Simulation summary

HSE06 ΔSCF on r2SCAN+rVV10 geometries predicts that an F atom (bonded to Hf of the surface) of reacted HF (split into F (on Hf) and H (on O)) on amorphous HfO2 surface with F at an areal density of 6.7 atoms/nm² (coverage 0.84 × 10¹⁴ cm⁻²) (remark: its lab check passed, but had no case like this; one small patch, and a learned potential made the glass; the surface is metastable, as it has a lower form; other products may be lower) has a binding energy Eb of the fluorine 1s level with respect to the vacuum level of the surface without adsorbates (calibrated to one measured line) of 689.34 eV.